Computed values

Hg6SeS2Te3 (space group P31m); r2SCAN meta-GGA; volume: 31.3 A^3/atom
WSe3 (tungsten triselenide) (space group P6/mmm); r2SCAN meta-GGA; DOS near EF (about ±0.4 eV): 0.653 states/eV per atom